{"formula": "ZnTe", "sg": "F-43m", "experiment": "refractive index = 2.7 (n_infinity, electronic long-wavelength limit)", "xc": "r2SCAN", "powder d [pm/V]": 45.0, "largest d with pump and harmonic polarised alike [pm/V]": 61.5, "refractive index": 2.798, "Miller ratio [pm/V]": 0.141}
{"formula": "Na3VOS3", "sg": "Cmc21", "xc": "r2SCAN", "powder d [pm/V]": 5.16, "largest d with pump and harmonic polarised alike [pm/V]": 7.09, "Miller ratio [pm/V]": 0.228}
{"formula": "4H-cadmium(II) bromide", "xc": "r2SCAN", "powder d [pm/V]": 0.68, "largest d with pump and harmonic polarised alike [pm/V]": 0.82, "Miller ratio [pm/V]": 0.029}
{"formula": "rhombohedral Cu3NbSeS3", "sg": "R3m", "xc": "r2SCAN", "powder d [pm/V]": 7.93, "largest d with pump and harmonic polarised alike [pm/V]": 10.9, "Miller ratio [pm/V]": 0.052}